Calculated properties

PET-OMAD-S (machine-learned potential) predicts that zinc-blende HgSe (F-43m) (+4.5% biaxial strain in the (001) plane, other dimensions held) has a lowest optical phonon frequency at Γ (imaginary shown as negative) of 97.32 cm^-1. SevenNet-l3i5 (machine-learned potential) gives trigonal Ba2HfZrSe6 (P-3m1) a lowest optical phonon frequency at Γ (imaginary shown as negative) of -41.53 cm^-1. PBEsol predicts that orthorhombic TlAg2I3 (Cmcm) has a lowest optical phonon frequency at Γ (imaginary shown as negative) of 18.17 cm^-1. MACE-MPA-0 (machine-learned potential) predicts that orthorhombic BaCuO2 (Cmmm) has a lowest optical phonon frequency at Γ (imaginary shown as negative) of 61.03 cm^-1. BLYP gives CoRu (P63/mmc) a lowest optical phonon frequency at Γ (imaginary shown as negative) of 110.4 cm^-1. MACE-MPA-0 (machine-learned potential) gives cubic Au3Bi (Fm-3m) a lowest optical phonon frequency at Γ (imaginary shown as negative) of 58.64 cm^-1. PBE predicts that AlB2-type YB2 (P6/mmm) has a lowest optical phonon frequency at Γ (imaginary shown as negative) of 347.5 cm^-1. rev-vdW-DF2 predicts that 1T-PtSe2 (P-3m1) (using the PtS2 cell parameters) has a lowest optical phonon frequency at Γ (imaginary shown as negative) of 166.1 cm^-1. MACE-MPA-0+D3(BJ) (machine-learned potential) predicts that tetragonal Zn4GeSiO8 (I-4) has a lowest optical phonon frequency at Γ (imaginary shown as negative) of 87.90 cm^-1. PBEsol predicts that orthorhombic NaTaO3 (Pnma) has a lowest optical phonon frequency at Γ (imaginary shown as negative) of 60.49 cm^-1, a relative permittivity ε_r (electronic contribution, averaged over directions) of 5.340 and a n_avg (long-wavelength limit, mean over directions) of 2.311. PET-OMat-S (machine-learned potential) gives rhombohedral Zn2SeTe (R3m) (+1.5% biaxial strain parallel to (0001)) a lowest optical phonon frequency at Γ (imaginary shown as negative) of 42.93 cm^-1. PBEsol gives cubic ZnSc2O4 (Fd-3m) a lowest optical phonon frequency at Γ (imaginary shown as negative) of 109.1 cm^-1. PBE+D3(BJ) gives hexagonal Ga2SeS (P-6m2) a lowest optical phonon frequency at Γ (imaginary shown as negative) of 22.75 cm^-1. PBE gives trigonal Cs2RbGe3I9 (P-3m1) a lowest optical phonon frequency at Γ (imaginary shown as negative) of -87.94 cm^-1. PBEsol gives cubic LaB6 (Pm-3m) (under 8 GPa pressure) a lowest optical phonon frequency at Γ (imaginary shown as negative) of 203.9 cm^-1. PBE predicts that trigonal CdZnTe2 (P3m1) has a lowest optical phonon frequency at Γ (imaginary shown as negative) of 31.28 cm^-1.